Within r²SCAN, tetragonal RuO2 (space group P42/mnm, No. 136) (+1% axial strain in the [001] direction) (remark: without LO-TO splitting) is found to have a top optical phonon of 714 cm-1. Measurements on unstrained RuO2 (rutile, P42/mnm) find a highest zone-centre phonon of 716 cm⁻¹ (single crystal, B2g, highest of Raman-active modes only, Raman scattering).
orthorhombic TaWMo2Si8 (space group Pmmm, No. 47) (biaxial ε_∥ = -0.75%, (100) plane) was studied in r²SCAN, where its longest distance from Si to its first shell of neighbours equals 2.648 Å and its strain normal to the (100) plane equals 0.574 %.
tetragonal MgGeSi2P4 (space group I-4, No. 82) was studied in PET-OMat-S (machine-learned potential), where its elastic constant C11 equals 116.5 GPa, its elastic constant C12 equals 59.39 GPa, its elastic constant C13 equals 44.96 GPa, its elastic constant C33 equals 52.78 GPa and its elastic constant C44 equals 24.43 GPa.
Within GGA-PBE, tetragonal HfSnO4 (space group P-4m2, No. 115) (constrained to the HfTiO4 lattice) is found to have a mean distance to the nearest neighbour of 2.024 Å and a mean distance from the Sn site to its 4 nearest neighbours of 2.030 Å.
Within GGA-PBE, monoclinic Ge3Si7 (space group Cm, No. 8) (+2% equibiaxial strain in (100), other strain components zero) is found to have a mean distance to the nearest neighbour of 2.413 Å, a shortest distance from Ge to its first shell of neighbours of 2.446 Å and a longest distance from Ge to its first shell of neighbours of 2.494 Å.
Within PET-OMAD-S (machine-learned potential), rhombohedral TiNbC2 (space group R-3m, No. 166) is found to have a volume of 10.5 Å³/atom.
orthorhombic Se (space group Pmma, No. 51) (biaxial ε_∥ = -3%, (001) plane) was studied in r²SCAN+D3(BJ) (remark: doubtful), where its energy relative to the unstrained cell equals 22.78 meV/atom.
trigonal TiWC (space group P3m1, No. 156) was studied in PET-OMat-S (machine-learned potential), where its elastic constant C44 equals 86.59 GPa, its Poisson's ratio (Hill average) equals 0.297, its longitudinal speed of sound in a polycrystal equals 5.852 km/s, its transverse speed of sound in a polycrystal equals 3.145 km/s and its elastic Debye temperature equals 448.4 K.
cubic PbCl2 (space group Fm-3m, No. 225) (+3% [110] uniaxial strain, lateral dimensions fixed) was studied in GW (G₀W₀@PBEsol), where its theoretical smallest direct gap equals 4.855 eV. In experiments on unstrained PbCl2 (orthorhombic, Pnma), the band gap is 4.86 eV (5 K, from n=1 and n=2 excitons, assumed hydrogenic, exciton series).
Within WC, ZrFePdSi2 (space group I-4m2) is found to have a theoretical band gap of 0.00 eV.
corundum-type In2O3 (space group R-3c, No. 167) was studied in HSE, where its theoretical band gap equals 2.72 eV. Measurements on In2O3 (R-3c) find a band gap of 3.0 eV (corundum type, approximate).
AlSbO4 (space group P3121) (at 1.5 GPa) was studied in GGA-PBE, where its change in volume equals -6.252 %.